First-principles data

[HSE06 hybrid DFT] diamond-cubic Ge [Fd-3m], C on Ge's site next to P on Ge's site, at the measured lattice, charge -1, C3v symmetry: mean distance from C to 3 Ge neighbours (for the defect's C, 64-site cell, one k-point) = 1.946 Å, mean distance from P to 3 Ge neighbours (for the defect's P, 64-site cell, one k-point) = 2.366 Å